First-principles data

B2GP-PLYP-D3(BJ)//ωB97X-D3(BJ) gives the gas-phase ion-pair formation e⁻ + WO(OMe) → WO⁻ + OCH3⁺ (rearranged) + e⁻ (remark: not checked against measurements) a minimum energy thermochemically required for the reaction at 0 K of 10.77 eV.